At the r²SCAN on HSE06 geometries level, Ba on the Zr site in m-zirconia (charge -1, spin 1/2, about C1 symmetry, nucleus: Zr with 7 O at 2.01 to 2.74 Å, 2.74 Å from the atom with the most spin) (remark: this charge is never the stable one) shows a quadrupole coupling eQVzz/h of ⁹¹Zr of 30.7 MHz and a net spin on the atom (in its Voronoi cell) of -0.011 electrons.